compound  symmetry  system  theory  remark  theoretical bandgap [eV]  measured
ordered WS₀.₅Se₁.₅  P3m1  -  GW (G0W0 from LDA)  doubtful  1.2  -
SiP₂O₇ (silicon pyrophosphate)  P6₃/m  -1% isotropic strain within the (0001) plane  HSE06@PBE  -  8.2  -
TaNb₂MoCo₈  R3m  +2% isotropic strain within the (0001) plane  RPBE  -  0.0  -
Ti₂N₂ClBr  Pmm2  -  PBE+D3(BJ)  -  0.6  -
La₂O₃ (lanthanum oxide)  P6/mmm  -  HSE06@PBE  -  3.1  La2O3 (P-3m1): band gap 5.7 eV
ordered Hf₀.₇₅Zr₀.₂₅O₂  Amm2  +0.8% isotropic strain within the (001) plane  HSE06@PBE  -  6.2  -
GeBi₂SeTe₃  R3m  -  rVV10  -  0.0  -
BaSrZr₂O₆  Pmm2  -  HSE03  -  4.4  -
W₂Mo₂SSe₇  P3m1  -0.5% isotropic strain within the (0001) plane  vdW-DF-cx  -  0.7  -
ordered Mg₀.₆₂₅Zn₀.₃₇₅S  R3m  -  PW91  -  0.8  -
InAl2N3  I-4m2  -  GGA-PBE  -  1.8  -
NaAgSc2Te2Se2  P4/mmm  +5.4% shear strain between [110] and [001]  r²SCAN  -  0.0  -